compound	space group	functional	remark	formation enthalpy [eV atom⁻¹]
Nb2Ti3S2Se8	P3m1	r2SCAN+rVV10	-	-1.22
ordered ScSb0.5As0.5	R-3m	OFR2	-	-1.27
In1 S3 Y1	Cmc21	HSE06+D3(BJ)	doubtful: it includes the strain energy of another functional's geometry	-1.60
ZrMo2O8	P-3m1	LDA	-	-2.62
Al1 Li1 O6 Pb2	R3	r2SCAN	-	-1.78
Ag2 Au3 Mg1 Sc1	C2	N12	-	-0.29
Hf1 Te2	P63mc	r2SCAN+rVV10	-	-0.97
Ge2OF2	P42/nmc	r2SCAN	doubtful: it relaxed to a cell whose proportions differ from the given one's by over 8%	-1.73